zirconium triselenide (001) in #11, terminated by 2 Se over Zr by r²SCAN+rVV10 -> work of cleavage 20.9 meV/Å^2, azimuthally averaged tensile surface stress 0.0 N/m
SnSrO$_2$ (001) in #59, terminated by Sn over 2 O by r²SCAN+rVV10 -> work of cleavage 27.2 meV/Å^2, position of filled surface states above the valence band edge 0.22 eV, azimuthally averaged tensile surface stress 0.1 N/m
α-arsenic (0001), terminated by As over As by r²SCAN+rVV10 -> work of cleavage 31.5 meV/Å^2, azimuthally averaged tensile surface stress 1.7 N/m
CH$_3$N$_5$OZn (100) in #57, terminated by H over O by r²SCAN+rVV10 -> work of cleavage 32.5 meV/Å^2, azimuthally averaged tensile surface stress 0.3 N/m